Calculated properties

Calculations on MoSbS4 (P-1) with r2SCAN+rVV10 yield a mean atomic volume of 21 A^3/atom.
Calculations on chalcopyrite ZnGeAs2 (I-42d, no. 122) with r²SCAN yield a net spin moment of 0.0 μ_B/atom.
With r2SCAN+rVV10, we obtain for Mn2CrSbS6 (P1) (remark: the magnetic order is undecided) a net spin moment of 0.9 μ_B/atom.
Calculations on SnPtTe (Pca2_1, no. 29) with r²SCAN yield a mean atomic volume of 23 A^3/atom.
With r²SCAN, we obtain for Al2CoSi (I4/mmm, no. 139) a mean atomic volume of 14 A^3/atom.
With r²SCAN, we obtain for CrB-type NbB (Cmcm) (no spin) an E_f of -0.9 eV atom⁻¹.
Calculations on SrCaMoTe4 (Cmme) with r²SCAN yield a mean atomic volume of 32 A^3/atom.
Calculations on YHf3N3 (R3m) with r²SCAN yield a ρ of 11.29 g cm⁻³, an energy above the convex hull of competing phases of 11 meV atom⁻¹, a cohesive energy per atom of 7.07 eV atom⁻¹ and a D(EF) of 0.29 per eV per atom.
With r2SCAN+rVV10, we obtain for NiP2Se7 (P-1, no. 2) a maximum local magnetic moment of 0.81 Bohr magnetons, a magnetisation μ0M of 0.00 T and an energy gain of the FM state over the most stable alternative spin configuration of -1 meV per magnetic atom.
Calculations on the (001) surface of VSCl (P21/m) with r2SCAN+rVV10 yield a γ_surf of 0.1 J/m2.
Calculations on Ga2La2BaAs4 (Pc, no. 7) with r²SCAN yield a mean atomic volume of 28 A^3/atom.
Calculations on W4TaC5 (R3m, no. 160) with r²SCAN yield a ρ of 15.32 g cm⁻³, an energy above the convex hull of competing phases of 85 meV atom⁻¹, a cohesive energy per atom of 7.98 eV atom⁻¹ and a D(EF) of 0.37 per eV per atom.